Simulation summary

According to HSE06 hybrid DFT, FePt2O6 (iron platinum oxide) (P-31m) has a computed band gap of 0.0 eV.
According to r2SCAN meta-GGA, intermetallic VFeNiGa (F-43m) has a computed band gap of 0.0 eV.
According to HSE06 hybrid DFT, NbW2Se4S2 (R3m) has a computed band gap of 0.0 eV.
According to r2SCAN meta-GGA, Sc3CuN (scandium copper nitride) (Imma) has a computed band gap of 0.0 eV.
At the r2SCAN meta-GGA level, NbAl5 (P6322) shows a computed band gap of 0.0 eV.
According to HSE06 hybrid DFT, beta-indium(III) iodate has a computed band gap of 4.5 eV.
At the HSE06 hybrid DFT level, Y3Zr2TaN6 (yttrium zirconium tantalum nitride) (C2/m) shows a computed band gap of 0.0 eV.
According to HSE06 hybrid DFT, Ra3As2S8 (P-3m1) has a computed band gap of 2.3 eV.
At the r2SCAN meta-GGA level, TiCoGe2 (Pbam) shows a computed band gap of 0.0 eV.
According to HSE06 hybrid DFT, K2TcBr5Cl (I4mm) has a computed band gap of 2.6 eV.
At the r2SCAN meta-GGA level, intermetallic TiV2Ni (P4mm) shows a computed band gap of 0.0 eV.
At the HSE06 hybrid DFT level, La2AtBr5 (Pm) shows a computed band gap of 3.9 eV.
According to HSE06 hybrid DFT, Cs2ZnGe2O6 (C222_1) has a computed band gap of 4.9 eV.
At the HSE06 hybrid DFT level, CaSn2Te3 (calcium tin telluride) (Immm) shows a computed band gap of 0.9 eV.
According to HSE06 hybrid DFT, SbSCl (antimony sulfochloride) (Pnma) has a computed band gap of 2.3 eV.
According to HSE06 hybrid DFT, RbAgSbCl6 (P312) has a computed band gap of 0.9 eV.